Calculated properties

Task: estimate the GGA-PBEsol result for Ni₃Sb₂PCl (C2) (-2% uniaxial strain along [001]).
Answer: first-shell Ni bond distance (max.) 2.309 Å and mean transverse strain ε_trans 0.727 %

Q: What does GGA-PBE give for Tl₃I₂Br (P6̄m2)?
A: The atomic volume is 42.9 Å3/atom.